DFT-PBEsol gives a (101)-oriented film of Sc2O (film thickness ~12 Å) an electronic density of states near the Fermi level (within about 0.2 eV) of 0.965 states/eV per atom. DFT-PBEsol gives IrK2Cl2Br4 in C2/m a heat of formation of -1.13 eV per atom. DFT-r2SCAN predicts that In2PAs(010) surface in Pmc2_1 (14.6 Å thick film) has an ionization potential of 5.10 eV. DFT-HSE06 gives a (101)-oriented film of Ga2Co4Mn2C (around 8 Å in thickness, indices relative to the ordered structure's axes, outermost Co exchanged for Ni) an electronic density of states near the Fermi level (within about 0.2 eV) of 0.161 states/eV per atom, a spin polarisation near the Fermi level of 95.13 % and a largest atomic spin magnetic moment of 3.620 Bohr magnetons.